## a-InGaZnO4 at a low density of 4.75 g/cm³, O atom (of those within 4 Å) whose 1s level changes most at an O vacancy holding one H (charge +1)
HSE06 ΔSCF on r²SCAN geometries results
remark: not checked against measurements; a learned potential made the glass; without the cell's charged background, about 0.2 eV higher per unit of positive charge; some sites include a lasting rearrangement of the glass
avg. ΔBE(O 1s) (23 sites, vs. mean O BE of the defect-free film): 0.30 eV
XPS binding-energy shift of O 1s from the oxygen average in the defect-free film (lowest value among 23 sites): -0.31 eV
O 1s BE shift vs. the defect-free film's O mean (highest of 23 sites): 0.87 eV
mean O 1s binding-energy shift of the 3 sites coordinated by 2 In and 1 Ga, referenced to the mean for O in the defect-free film: 0.37 eV
ΔE_B(O 1s) relative to the O average in the defect-free film (mean of the 3 sites coordinated to 2 In, 1 Ga and 1 Zn): 0.68 eV
mean O 1s binding-energy shift of the 3 sites coordinated by 2 In and 1 Zn, referenced to the mean for O in the defect-free film: 0.16 eV